We ran HSE06 on the Se(Zn) defect in chalcopyrite ZnGeP2 (space group I-42d, #122) (1 out of 8) and found that its calculated largest gap near EF is 1.450 eV and its calculated energy gap between occupied and unoccupied states is 1.450 eV. Experimentally, undoped ZnGeP2 (I-42d) has a band gap of 2.2 eV.
We ran r2SCAN+rVV10 on an Ag3Cu7(1 1 0) slab (space group P4/mmm, #123) (film thickness 8.0 Å) and found that its near-Fermi-level density of states (DOS, window half-width ≈ 0.2 eV) is 0.308 states/eV per atom.